formula, space group, case, method, result
MgHfSi2O7, #5, "gallium replacing silicon, 1 out of 6", GGA-PBE, ΔE_sub 5.31 eV
PdCd3, #221, -, DFT-LDA, average Fermi velocity 11.66 10⁵ m/s
ReO3-type aluminium fluoride, -, "neutral interstitial fluorine, 32-atom simulation cell", GGA-PBE, maximum change in position of a host atom 0.034 Å
cesium tetrabromoaluminate (001) surface, #62, 10.3-Å-thick slab, PET-OMAD-S+D3(BJ) (machine-learned potential), surface energy σ 0.16 J m-2